First-principles data

- nitrogen vacancy near the interface of (0001)-oriented GaN with Al$_{2}$SiO$_{5}$, 1.5 Å into the GaN from interface 1 (Ga-face (0001) GaN against Al$_{2}$SiO$_{5}$), site bonded to 4 Ga: HSE06 (remark: one site in one model; a metastable level; the defect moves or rebonds away from this site; includes a wider rearrangement of the stack; not converged with the cell's size; this method missed its lab check; includes rebonding) vertical level above valence band of GaN (charge +2 to +3) 1.07 eV, relaxation energy after the vertical transition (charge +2 to +3) 1.62 eV, mass-weighted displacement ΔQ between the charge states (+3/+2) 6.9 amu^½ Å
- Ga vacancy near the pseudomorphic Al$_{0.25}$Ga$_{0.75}$N/GaN(0001) interface, 1.6 Å into the GaN from interface 2 (N-face (000-1) GaN against Al$_{0.25}$Ga$_{0.75}$N), site bonded to 4 N: HSE06 (remark: one site in one model; this method missed its lab check) vertical level above valence band of GaN (charge -2 to -3) 2.93 eV, relaxation energy after the vertical transition (charge -2 to -3) 0.70 eV, vertical level above valence band of GaN (charge -3 to -2) 1.67 eV, relaxation energy after the vertical transition (charge -3 to -2) 0.55 eV, mass-weighted displacement ΔQ between the charge states (-2/-3) 1.8 amu^½ Å
- gallium vacancy near the interface of SiO$_{2}$ with the two polar faces of GaN, 1.2 Å into the GaN from interface 2 (N-face (000-1) GaN against SiO$_{2}$), site bonded to 4 N: HSE06 (remark: one site in one model; one charge is only metastable; includes a wider rearrangement of the stack; not converged with the cell's size; this method missed its lab check; includes rebonding) vertical level above valence band of GaN (charge +4 to +3) 0.55 eV, relaxation energy after the vertical transition (charge +4 to +3) 1.04 eV, mass-weighted displacement ΔQ between the charge states (+4/+3) 11.4 amu^½ Å